{"compound": "SnGe₂STe₂", "space_group": "P3m1", "system": "Al_Ge defect (next to 3 S and 3 Te), 1-in-8 replacement", "method": "LDA", "remark": "doubtful: it includes the strain energy of another functional's geometry", "substitution energy [eV]": -0.35}
{"compound": "(101̄0)-oriented Cu₃Ge surface", "space_group": "P6₃/mmc", "system": "13.6 Å thick", "method": "r2SCAN+rVV10", "surface formation energy [J m-2]": 1.38}